Q: What does transition-state theory on HSE06-D3(BJ)//r2SCAN+rVV10 (no better than guessing on published processes) give for the initial uptake of bis(ethylcyclopentadienyl)ruthenium with no inhibitor on amorphous WO3 with 4.1 OH per nm² (a model of tungsten's native oxide) versus methylated amorphous SiO2 (a model of SiOCH), with 2.8 Si-CH3 and 1.4 OH per nm² (precursor supplied at 10 Pa) (remark: r2SCAN+rVV10 missed its lab check on sticking probabilities; first steps on ideal surfaces, not a film's selectivity; one patch of a glass that a learned potential made; the slab may have a lower form; this approach missed its lab check on selectivity; uptake on SiOCH may be too high; uptake on oxidised W may be too low)?
A: The log10 of the uptake rate on oxidised W over that on SiOCH (250 °C) is 10.9 and the log10 of the uptake rate on oxidised W over that on SiOCH (350 °C) is 9.3.